DFT results

When S on O's site next to interstitial F in monoclinic HfO2 (space group P21/c) (charge +1, on the O site with 3 Hf at 2.04 to 2.14 Å, atom: Hf with 6 O at 2.07 to 2.23 Å, 1 F at 2.16 Å and 1 S at 2.93 Å, 2.2 Å from the defect) is calculated with PBEsol ΔSCF on r2SCAN geometries (remark: such values missed their lab check, which had only other elements; the frozen core may make Hf's shifts 10 to 20% too large), the EB(Hf 4f) − EB(Hf 4f, perfect crystal) is 0.36 eV.